DFT results

1. Cd3InAlO6 in R3m, (11-20) surface: r2SCAN surface formation energy 0.81 J/m^2
2. MgHgZn₂Se₄ (102) surface in I4̄, No. 82: r2SCAN surface formation energy 0.38 J/m^2
3. Sb₂I₂F₁₁ (010) surface in C2, No. 5: r²SCAN+rVV10 surface formation energy 0.15 J/m^2
4. Mg3CdSe4 in Pmn21, (120) surface: r2SCAN surface formation energy 0.45 J/m^2
5. Nb₂Ni₃Se₈ (010) surface in Pbam, No. 55, non-spin-polarized: r2SCAN surface formation energy 0.26 J/m^2
6. Zn2Sn2SbP3 in C2, (001) surface: r2SCAN surface formation energy 0.65 J/m^2
7. PdSe (palladium monoselenide) in P4₂/m, No. 84, (120) surface: r2SCAN surface formation energy 0.74 J/m^2
8. Zn₂Ge₃O₈ (100) surface in P4₃32, No. 212: r2SCAN surface formation energy 1.16 J/m^2
9. Bi₂SnSe₄ (0001) surface in R3m, No. 160: r²SCAN+rVV10 surface formation energy 0.17 J/m^2
10. BaCd₄Ge₂ (151) surface in Cmmm, No. 65: r2SCAN surface formation energy 0.60 J/m^2
11. Mg₃V₂O₈ (magnesium orthovanadate) in Cmce, No. 64, (130) surface: r2SCAN surface formation energy 0.94 J/m^2
12. ScHf₂NbCo₈ (011̄5) surface in R3m, No. 160: r2SCAN surface formation energy 2.44 J/m^2
13. ZrNiIr (013) surface in Imma, No. 74, non-spin-polarized: r2SCAN surface formation energy 2.26 J/m^2
14. Fe₂CuGe₂ (101) surface in Pnma, No. 62: r2SCAN surface formation energy 1.35 J/m^2
15. Cu₂InS₃ (331̄) surface in Cc, No. 9: r2SCAN surface formation energy 0.56 J/m^2
16. ordered Mg₀.₅Zn₀.₅Se (010) surface in Pmn2₁, No. 31: r²SCAN+rVV10 surface formation energy 0.54 J/m^2
17. Ti₃Al₂ (103) surface in I4/mmm, No. 139: r2SCAN surface formation energy 1.93 J/m^2
18. CaZn₄O₅ (112̄0) surface in P3m1, No. 156: r2SCAN surface formation energy 0.68 J/m^2
19. Sr₃Al₂O₆ (tristrontium aluminate) in P2₁, No. 4, (001) surface: r2SCAN surface formation energy 0.72 J/m^2
20. LaCo2Ga9 in P6/mmm, (30-31) surface, no spin: PBEsol surface formation energy 1.06 J/m^2
21. TiW₇ (123̄8) surface in R3̄m, No. 166: r²SCAN+rVV10 surface formation energy 4.01 J/m^2
22. Sc₄GeSe₃ (001) surface in I4/mmm, No. 139: r2SCAN surface formation energy 0.65 J/m^2
23. YMgCo₂Ni₂ (101) surface in Imm2, No. 44: r2SCAN surface formation energy 1.78 J/m^2
24. KRh4Sb12 in Im-3, (100) surface: r2SCAN surface formation energy 0.74 J/m^2